Simulation summary

We ran PBEsol on the band of the Si-O stretch of OH bonded to Si (mixed with the motion of the slab's own bonds; bend of OH bonded to Ge; 6 modes per cell) at the reacting site before the step Ge-O-H* + HfCl4 → Ge-O-HfCl3* + HCl (earlier: GeCl4 binds at O-H and loses Cl as HCl, then H2O replaces the grafted group's Cl with OH, releasing HCl (three times)) on α-cristobalite SiO2(101) with a single-silanol density of 4.9 nm⁻² (cell area 1.6 nm²) (remark: not checked against measurements) and found that its infrared intensity (per cell, field normal to the surface) is 300 km/mol.